Calculated properties

gas-phase reaction ZrBr2 → ZrBr + Br; PBE0-D3(BJ) (remark: a ground state's spin is unsure); Zr-Br internuclear distance to the outgoing ligand in the undissociated reactant 2.495 Å; sum of Wiberg-Mayer bond orders to the leaving ligand 1.01; relaxed bond stiffness (inverse compliance) of the bond being cleaved 181 N/m; atoms-in-molecules (AIM) charge on the leaving ligand in the reactant -0.66 e; vertical bond dissociation energy, electronic energy only 461 kJ/mol